Within OFR2, Ba2CuBr6 (I4/mmm) is found to have a density of states within about 0.2 eV of the Fermi level of 0.336 states/eV per atom.

Within r²SCAN, TaW2S2Se4 (P3m1) (at 4 GPa) is found to have a density of states within about 0.2 eV of the Fermi level of 0.285 states/eV per atom.

Within DFT-LDA, V7Cu (I4/mmm) is found to have a density of states within about 0.2 eV of the Fermi level of 1.205 states/eV per atom.

CaMoF6 (R-3m) (in the SrMoF6 lattice) was studied in GGA-PBEsol, where its density of states within about 0.2 eV of the Fermi level equals 0.950 states/eV per atom, its spin polarisation near the Fermi level equals 100 % and its largest spin moment on one atom equals 1.056 μB.

Within HSE, MoTiSe2Te2 (P3m1) (1.5 GPa) is found to have a density of states within about 0.2 eV of the Fermi level of 0.224 states/eV per atom.

Within HISS, TaCo4Al5 (P4/mmm) ((001) in-plane biaxial strain of +0.5%) is found to have a density of states within about 0.2 eV of the Fermi level of 0.227 states/eV per atom.

Within rev-vdW-DF2, Ta2GaCl6 (C2/m) is found to have a density of states within about 0.2 eV of the Fermi level of 0.164 states/eV per atom.

Within r2SCAN+rVV10, Hf5Bi4 (I4/m) ((001) in-plane biaxial strain of +0.8%) is found to have a density of states within about 0.2 eV of the Fermi level of 0.888 states/eV per atom.

Mo6InSi (P4/mmm) (in the Mo6AlSi lattice) was studied in MS0, where its density of states within about 0.2 eV of the Fermi level equals 0.744 states/eV per atom.

SnMoSe4 (Cm) was studied in MVS, where its density of states within about 0.2 eV of the Fermi level equals 0.378 states/eV per atom.

WRu (Pm-3m) was studied in HISS, where its density of states within about 0.2 eV of the Fermi level equals 0.695 states/eV per atom, its spin polarisation near the Fermi level equals 49.07 % and its largest spin moment on one atom equals 1.062 μB.

TaPd2Ni (I4/mmm) was studied in HISS, where its density of states within about 0.2 eV of the Fermi level equals 0.265 states/eV per atom, its mean Fermi velocity equals 6.778 10⁵ m/s, its shear modulus (Hill average) equals 103.8 GPa, its Young's modulus (Hill average) equals 272.8 GPa, its elastic constant C11 equals 331.2 GPa and its elastic constant C12 equals 217.8 GPa.